| crystal | case | method | remark | principal ¹⁷⁷Hf hyperfine value (smallest in size) [MHz] | principal ¹⁷⁷Hf hyperfine value (middle in size) [MHz] | principal ¹⁷⁷Hf hyperfine value (largest in size) [MHz] |
|---|---|---|---|---|---|---|
| monoclinic HfO<sub>2</sub> | magnesium-vacancy pair (Mg<sub>Hf</sub>–V<sub>O</sub>), charge -1, spin 1/2, on the O site with 3 Hf at a mean 2.08 Å, about C1 symmetry, nucleus: Hf with 6 O at 2.04 to 2.23 Å, 3.39 Å from the atom with the most spin | HSE06 | hardly checked against measurements for such a metal; the orbital term is left out, and may be large; the isotropic part lacks core polarization | 109 | 115 | 144 |